Computed values

Q: What does transition-state theory on rev-vdW-DF2//r²SCAN+rVV10 give for RuO4 adsorbed on a full inhibitor layer of butyl(dimethylamino)dimethylsilane (bound by SiMe2(nBu)(NMe2) + H* → SiC6H15* + C2H7N; 2.1 per nm²), less one molecule per cell, on non-crystalline SiO2 with 4.1 surface OH groups per square nanometer (1.45 nm² cell, gas at 10 Pa) (remark: not checked against measurements; one patch of a glass that a learned potential made; the slab has a lower form; with estimated vibrations)?
A: The log10 of the equilibrium site occupancy (fraction of sites) by the intact molecule at 250 °C, neglecting reactions is -8.5.